| Crystal | Symmetry | Case | Method | Remark | Lowest optical-branch frequency at the BZ center (negative for an imaginary mode) [cm-1] |
|---|---|---|---|---|---|
| GeC | P3m1 | at 10 GPa | r²SCAN | - | 105.3 |
| Al2NbZr3N2 | P3m1 | - | PET-MAD-S 1.6 (machine-learned potential) | - | 78.95 |
| Rh3CoP4S4 | R3 | - | PET-OMat-S (machine-learned potential) | - | 163.9 |
| ULi4O5 | I4/m | (001) biaxial strain, ε = +2.25% | MACE-MPA-0 (machine-learned potential) | - | 106.0 |
| Ni2RuSi2 | I4/mmm | - | SevenNet-0 (machine-learned potential) | - | -126.1 |
| ScSiTe3 | P-31m | - | PET-OMAD-S+D3(BJ) (machine-learned potential) | - | 61.50 |
| PtZr2Si2 | Immm | - | PET-OMat-S (machine-learned potential) | - | 104.7 |
| IrGe | P63/mmc | - | HSEsol | - | 85.98 |
| NiMn5 | P-62m | - | PET-OMat-S (machine-learned potential) | - | 153.9 |
| Mo4AlSn | I422 | - | GGA-PBEsol | - | 83.46 |
| AsCl3 | R-3 | at p = 6 GPa | LDA | doubtful: it relaxed to a cell whose proportions differ from the given one's by over 8% | 77.59 |
| CuZr2Hf | P4/mmm | - | r²SCAN | - | 96.99 |
| Ga6AlPSb6 | Imm2 | - | PET-OMAD-S (machine-learned potential) | - | 35.85 |
| ScAsS | P4/nmm | - | GGA-PBEsol | - | 60.43 |
| VCsCl6 | F-43m | - | HISS | - | 34.87 |
| C16H22O8 | P-1 | - | rVV10 | - | 49.07 |